formula & case & method & remark & Bader charge of Hf (ground state) [e] & Bader charge of Hf (with the core hole, counting its charge) [e] \\
\hline
a-HfO2 (6.7 OH/nm²) & surface Hf atom (bonded to 7 O, and to Si of the adsorbate; 3.3 Å below the adsorbate-free surface's top heavy atom) beside intact adsorbed SiH2, coverage 0.84 × 10¹⁴ cm⁻² & r²SCAN on r²SCAN+rVV10 geometries & one small patch, and a learned potential made the glass; at best metastable, as a reacted form is lower; a bond of the surface opens & 2.44 & 2.38 \\